Computed values

crystal & space group & method & result \\
\hline
cubic CuAl5S8 & F-43m & r2SCAN + spin-orbit coupling & magnitude of the valence-band spin splitting 13 meV; SOC-induced conduction-band spin splitting 0.00 meV \\
triclinic C15H19AgBrN3O & P-1 & r2SCAN+rVV10 & number of 4d electrons per silver atom in filled states 9.8; barycentre of the filled part of the Ag 4d band referenced to the valence band edge Ev -2.58 eV; number of 2p electrons per carbon atom in filled states 2.8; barycentre of the filled part of the C 2p band referenced to the valence band edge Ev -5.58 eV; number of 2p electrons per oxygen atom in filled states 4.6; barycentre of the filled part of the O 2p band referenced to the valence band edge Ev -4.73 eV \\
tetragonal HfRh5Al4 & P4/mmm & r²SCAN & hafnium electric field gradient (Vzz) -15.8 ×10²¹ V/m²; ηQ(Hf) 0.00; modulus of the hafnium nuclear quadrupole coupling e²Qq/h 1288 MHz; highest-frequency Hf NQR line 276 MHz \\
tetragonal CmPoBr & P4/nmm & r2SCAN+rVV10 & nearest-neighbour distance d(Cm–Br) 3.09 Å; nearest-neighbour distance d(Cm–Po) 3.27 Å \\